First-principles data

amorphous SiO2 with 4.1 OH per nm², reaction O-H* + Hf(NMe2)4 → O-Hf(NMe2)3* + HNMe2 (Hf(NMe2)4 = tetrakis(dimethylamido)hafnium) at a full inhibitor layer of butyltrihydroxysilane (bound by Si(nBu)(OH)3 + H* → SiC4H11O2* + H2O; 2.8 per nm²), less one molecule per cell,, 1.45 nm² cell by ωB97M-V//r²SCAN+rVV10 (remark: not checked against measurements; from a constrained structure, not a true saddle; one patch of a glass that a learned potential made; the slab has a lower form) => transition-state energy (relative to the separated reactants) -1.61 eV
amorphous Si3N4 with 4.3 NH2 and 4.3 NH per nm², reaction Ru(C6H6)(chd) → Ru(C6H6)* + chd (Ru(C6H6)(chd) = (benzene)(1,3-cyclohexadiene)ruthenium) at a full inhibitor layer of acetylacetone (enol) (bound by Hacac + NH2* → C5H7O2* + NH3; 3.4 per nm²), less one molecule per cell,, 1.16 nm² cell by optB88-vdW//r²SCAN+rVV10 (remark: not checked against measurements; from a constrained structure, not a true saddle; its edge-sharing tetrahedra may be unusually reactive; one patch of a glass that a learned potential made; the slab has a lower form; the true top may be higher) => transition-state energy (relative to the separated reactants) 2.50 eV, activation barrier (from the adsorbed state) 3.37 eV, shift of the transition-state energy by the inhibitor (inhibited less uninhibited surface, each at its best site) 1.05 eV
clean ruthenium (0001) surface, reaction [C4H9S]* + MoCl5 → Cl* + [C4H9S]MoCl4 at a full inhibitor layer of butanethiol (bound by BuSH → C4H9S* + ½ H2; 5.7 per nm²), less one molecule per cell,, 1.57 nm² cell by r²SCAN+rVV10 (remark: not checked against measurements; from a constrained structure, not a true saddle; the top may be a constrained point on the way into the layer) => transition-state energy (relative to the separated reactants) -1.66 eV
bare W(110), reaction C6H6N* + H2 → aniline + H* at a full inhibitor layer of aniline (bound by aniline → C6H6N* + ½ H2; 2.0 per nm²), 1.48 nm² cell by optB88-vdW//r²SCAN+rVV10 (remark: r2SCAN+rVV10 missed its lab check on layers' densities and losses; a barrierless path may exist; the saddle covers only part of the step) => transition-state energy (relative to the separated reactants) 0.05 eV, largest barrier from a minimum on the path itself 1.19 eV
amorphous Al2O3 with 7.2×10¹⁴ OH/cm², reaction Hf(MeCp)2Me(OMe) → Hf(MeCp)2(OMe)* + Me* (Hf(MeCp)2Me(OMe) = methoxo(methyl)bis(methylcyclopentadienyl)hafnium), 2.22 nm² cell by HSE06-D3(BJ)//r²SCAN+rVV10 (remark: r2SCAN+rVV10 missed its lab check on barriers; one patch of a glass that a learned potential made; the slab has a lower form) => transition-state energy (relative to the separated reactants) -0.42 eV